Computed values

When a shorted capacitor of polar (Pca21) Hf0.5Zr0.5O2 (001) between Mo(110) electrodes (8 cation planes thick, ordered alloy, bcc Mo strained to fit the film, abrupt single-domain model, polarization counted from cubic fluorite, with Ta in place of all the outermost cations and 1/2 O added for each outermost cation at its top interface, polarized toward the top interface) is calculated with LDA on r2SCAN+rVV10 geometries (remark: not checked against measurements), the electric field across the film thickness (negative when opposing the polarisation) is -1.9 MV/cm. We ran LDA on r2SCAN+rVV10 geometries on a shorted capacitor of polar (Pca21) Hf0.5Zr0.5O2 (001) between Nb(110) electrodes (8 cation planes thick, ordered alloy, bcc Nb strained to fit the film, abrupt single-domain model, polarization counted from cubic fluorite) (remark: not checked against measurements) and found that its electric field across the film thickness (negative when opposing the polarisation) is -1.0 MV/cm. When a ZrO2(001) thin-film capacitor (monoclinic P21/c phase, Mo(110) electrodes, short-circuited) (8 cation planes thick, clamped to the polar phase's lattice, twofold axis a along the polar phase's long axis, bcc Mo strained to fit the film, abrupt single-domain model) is calculated with PBEsol on r2SCAN+rVV10 geometries (remark: not checked against measurements), the magnitude of the out-of-plane electric field in the film is 0.2 MV/cm. We ran r2SCAN+rVV10 on a ferroelectric o-phase (Pca21) HfO2 (001) layer between two grounded Ta-terminated TaC (111) contacts (d = 8 cation planes, B1-phase TaC strained to be commensurate with the film, one domain, abrupt junctions, P referred to the cubic fluorite parent phase) (remark: not checked against measurements) and found that its electric field across the film thickness (negative when opposing the polarisation) is 3.5 MV/cm. We ran PBEsol on r2SCAN+rVV10 geometries on the W(110)/wz-Al0.67Sc0.33N(0001)/W(110) heterostructure under short-circuit conditions (thickness 6 cation layers, zigzag-chain ordering of the minority cation, bcc-W strained to the film's in-plane lattice, single domain, abrupt interfaces) (remark: not checked against measurements; the film is so thin that its interfaces distort its middle) and found that its electric field across the film thickness (negative when opposing the polarisation) is 4.5 MV/cm. We ran LDA on r2SCAN+rVV10 geometries on a tetragonal BaTiO3(001) film (space group P4mm) between two short-circuited RuO2-terminated SrRuO3(001) electrodes (17 cation planes thick, ending in BaO, cubic perovskite SrRuO3 strained to fit the film, abrupt single-domain model, with Ca in place of all the outermost cations at its top interface, polarized toward the top interface) (remark: not checked against measurements; sensitive to spin; a band edge may be pinned at the Fermi level) and found that its electric field across the film thickness (negative when opposing the polarisation) is -2.0 MV/cm. We ran LDA on r2SCAN+rVV10 geometries on a shorted parallel-plate capacitor made of (0001)-oriented WZ Al0.67Sc0.33N and (111)-oriented, niobium-terminated NbN electrodes (tFE = 8 cation layers, ordered alloy (minority-cation zigzag chains), B1-NbN strained to match the FE, single domain, abrupt electrode/FE interfaces) (remark: not checked against measurements; the electrode is strained by up to 5.0%; a band edge may be pinned at the Fermi level) and found that its electric field across the film thickness (negative when opposing the polarisation) is -3.4 MV/cm. We ran TASK on r2SCAN+rVV10 geometries on (111)-oriented polar orthorhombic Hf0.5Zr0.5O2 (space group Pca2_1) between short-circuited (0001)-oriented ruthenium electrodes (6 cation planes thick, ordered alloy, hcp Ru strained to fit the film, abrupt single-domain model, polarization counted from cubic fluorite, with Al in place of all the outermost cations and 1/2 O removed for each outermost cation at its top interface, polarized toward the top interface) (remark: not checked against measurements) and found that its electric field across the film thickness (negative when opposing the polarisation) is 0.0 MV/cm.